First-principles data

We ran rMS-RPBEl on MgIrP (Pnma) and found that its density of states within about 0.4 eV of the Fermi energy is 0.315 states/eV per atom.
When strontium replacing calcium in BiPd₆Ca (P4/mmm) (1 in every 4 substituted) is calculated with HSE06, the density of states within about 0.4 eV of the Fermi energy is 0.263 states/eV per atom.